[DFT (PBEsol)] InZnTi4C2 [P-6m2]: softest optical mode frequency at q = 0 (negative if unstable) = 71.78 cm⁻¹
[EAM (force field)] AlCuNiTi [F-43m], ε_biax = -1% in the (001) plane (remark: without LO-TO splitting): highest optical phonon frequency at Γ = 257 cm⁻¹
[PBEsol+D3] Te (tellurium) [P3_121], -1% uniaxial strain parallel to [0001] (remark: doubtful: it relaxed to a cell whose proportions differ from the given one's by over 8%): softest optical mode frequency at q = 0 (negative if unstable) = 83.63 cm⁻¹
[PBEsol+SOC] CoRu3Ni4 [P4/mmm], on the lattice of CoPt3Ni4: net spin moment = 0.31 μB/atom
[PET-MAD-S 1.6 (machine-learned potential)] Y3Sc5N8 [R-3m]: E_form = -2.09 eV/atom
[r2SCAN meta-GGA] La2Zn [Cmcm]: softest optical mode frequency at q = 0 (negative if unstable) = 23.78 cm⁻¹
[PBEsol+D3(BJ)] AgAl3As2Te2 [P-4m2] (remark: doubtful): directional harmonic mean hole mass ⟨1/m_h*⟩⁻¹ = 0.582 m_e
[DFT (PBEsol)] AgLa2Mg [Fm-3m]: bulk elastic modulus = 44 GPa
[SevenNet-0 (machine-learned potential)] MnSr2O3 [Immm]: arithmetic mean of the Voigt and Reuss shear moduli = 42.57 GPa, Young's modulus (Voigt–Reuss–Hill average) = 107.6 GPa, Poisson's ratio from the Hill-averaged bulk and shear moduli = 0.264, v_L (polycrystal) = 5.202 km s⁻¹, transverse acoustic velocity v_T in polycrystalline form = 2.946 km s⁻¹, θ_D^el = 389.6 K
[MACE-MPA-0 (machine-learned potential)] TiW2Ta2 [I4mm]: softest optical mode frequency at q = 0 (negative if unstable) = 78.35 cm⁻¹
[r2SCAN meta-GGA] VCu3S2Te2 [Cmm2]: arithmetic mean of the Voigt and Reuss shear moduli = 24.65 GPa, Young's modulus (Voigt–Reuss–Hill average) = 61.65 GPa, Poisson's ratio from the Hill-averaged bulk and shear moduli = 0.251, v_L (polycrystal) = 3.780 km s⁻¹, transverse acoustic velocity v_T in polycrystalline form = 2.181 km s⁻¹
[OFR2] PbHgAu2Te4 [I-42m]: theoretical VBM–CBM gap = 0.00 eV